We ran HSE06 on GaRb2F7 (P4/mmm) and found that its E_form is -2.2 eV atom⁻¹.
When AlNaSe2 (I4/mcm) (temperature: 300) is calculated with PET-MAD, anharmonic (SCPH), on a structure that the potential relaxed and DFT didn't, the lowest static phonon frequency in the supercell at room temperature (SCPH, machine-learned potential) is 33 cm-1, the lowest static phonon frequency among unit-cell-doubling modes at room temperature from SCPH using a machine-learning interatomic potential is 38 cm-1, the lattice anharmonicity σ from SCPH calculations at room temperature with a machine-learned force field is 0.23, the SCPH phonon free energy at room temperature using a machine learning interatomic potential is -26.9 meV per atom and the dynamical stabilization temperature (SCPH, machine-learned potential) is 0.0 K.
When CaNaAs (P4/nmm) is calculated with r²SCAN (remark: without LO-TO splitting), the highest-frequency Γ mode without LO–TO splitting is 238 cm-1.
When BeCo3HfB (P-6m2) is calculated with r²SCAN, the volume is 11 Å³ per atom.
When ScCsF4 (P4/mmm) is calculated with r²SCAN, the theoretical electronic band gap is 6.6 eV.
When Nb3Te (Pm-3n) is calculated with r²SCAN, the net transport spin polarization along the majority-spin direction is 0.0 %.
We ran r²SCAN on Ta5AlC4 (R-3m) and found that its integrated solar absorptance A_sol of an optically flat surface is 41 %, its plasmonic figure of merit −ε′/ε″ at 633 nm is 0.09, its reflectivity R(λ = 633 nm) is 57 %, its luminous transmittance in daylight (10 nm film) is 25 % and its absolute reflectance anisotropy between polarizations at 633 nm is 16 points.
We ran r²SCAN on TcNb (Pm-3m) and found that its r2SCAN electron-phonon resistivity at room temperature in the lowest-resistivity direction is 4.25 μΩ·cm, its maximum-to-minimum directional resistivity ratio from the r²SCAN functional is 1, its resistivity due to phonon scattering at 77 K, calculated with Ziman's formula is 0.45 μΩ·cm, its r2SCAN phonon-limited TCR at room temperature is 0.38 % per K, its electron transport lifetime τ_tr at room temperature (Drude model, r2SCAN) is 32.3 fs and its intraband plasma energy at the r2SCAN level is 5.97 eV.
We ran r²SCAN on KHCl2 (Pnnm) and found that its crystallographic density D_x is 1.64 g/cc, its energy above the lowest-energy combination of other phases is 18 meV per atom and its crystal binding energy relative to isolated atoms is 2.87 eV atom⁻¹.
When antiperovskite InLu3N (Pm-3m) is calculated with r²SCAN, the 300 K resistivity of 8-nm-wide square nanowires calculated with the r²SCAN functional is 51.9 μΩ·cm.
When Tl2Na2SiTe4 (Ibam) is calculated with r2SCAN+rVV10, the E_form is -0.5 eV atom⁻¹.
When rock-salt dysprosium arsenide is calculated with PBEsol, Reuss's bound at 300 K, the bulk modulus in the Reuss approximation at room temperature calculated with the PBEsol functional is 82 GPa.
We ran rev-vdW-DF2 on In3SnPSe3 (P3m1) and found that its volume is 29 Å³ per atom.
When Li3ScB2O6 (P21/c) is calculated with r²SCAN, the magnetic moment per atom is 0.0 Bohr magnetons per atom.
When AuAgBr2 (C2/m) is calculated with vdW-DF-cx, the theoretical E_g (direct) is 1.90 eV.
We ran a learned potential, Reuss's bound at 300 K, on a structure that the potential relaxed and DFT didn't on TlNi3As (P-6m2) and found that its MLFF Reuss bound on the bulk modulus at room temperature is 128.5 GPa.
When NbInPbS2 (R3m) is calculated with PBEsol, the crystallographic density D_x is 7.19 g/cc and the N(E_F) is 0.27 per eV per atom.
When Zn2LuBaGe2 (P-3m1) is calculated with r²SCAN, the magnetic moment per atom is 0.0 Bohr magnetons per atom.
We ran r²SCAN on TlIO3 (R3m) and found that its ion-clamped dielectric constant is 4.27, its frequency of the lowest Γ-point optical mode is 42 cm-1, its maximum zone-center phonon frequency with LO-TO splitting is 787 cm-1 and its mean polar phonon frequency is 46 cm-1.
We ran r²SCAN on ThBiTe (P4/nmm) and found that its integrated solar absorptance A_sol of an optically flat surface is 52 %, its plasmonic figure of merit −ε′/ε″ at 633 nm is 0.00, its reflectivity R(λ = 633 nm) is 35 % and its absolute reflectance anisotropy between polarizations at 633 nm is 9 points.
We ran r²SCAN on HgNa2 (P6/mmm) and found that its volume is 25 Å³ per atom.
We ran PET-MAD, harmonic (on a structure that the potential relaxed and DFT didn't) on PtKCs (P63/mmc) (element: Cs) and found that its wavenumber of the lowest-lying q = 0 optical phonon computed with an ML potential (negative for an unstable mode) is 19 cm-1, its MLIP highest zone-center phonon frequency without the non-analytical correction is 130 cm-1, its lowest vibrational wavenumber among modes that double the unit cell (machine-learned force field, negative when imaginary) is -43 cm-1, its wavenumber of the largest imaginary mode from a machine-learned force field (written as negative, 0 if absent) is -43 cm-1 and its highest phonon frequency from a machine-learned interatomic potential is 157 cm-1.
When Zn3Au2K (P6/mmm) is calculated with phonons alone in PBEsol, at 300 K, the 300 K mean free path of conduction electrons is 11.2 nm.
When NaB2P2 (Pmm2) is calculated with r²SCAN, the magnetic moment per atom is 0.0 Bohr magnetons per atom.